Computed values

compound; symmetry; system; method; remark; calculated widest DOS gap near the Fermi level EF [eV]
Ag3VS3Se; R3m; Mg replacing Ag, sublattice concentration 1/12; r2SCAN; doubtful; 0.237